[PET-MAD-S 1.6 (machine-learned potential)] GaAl₄BAs₆ (No. 156): ΔEf = -0.39 eV/atom
[vdW-DF-cx] AgSnSb (No. 216): ΔEf = 0.08 eV/atom
[BEEF-vdW] Ca₂Au₂Cu₃ (No. 12): ΔEf = -0.38 eV/atom
[rVV10] C₅FeSe₅ (No. 15): ΔEf = 0.92 eV/atom
[PBEsol] Hg₂Be₂S₃Te (No. 8): ΔEf = -0.42 eV/atom
[PBEsol] CeLi₂In (No. 123): ΔEf = -0.02 eV/atom
[HSE06] Cu₆Pd₂Sn₃Sb (No. 25): ΔEf = -0.05 eV/atom
[PBEsol] Nb4RuAlC2 (P-6m2): ΔEf = -0.50 eV/atom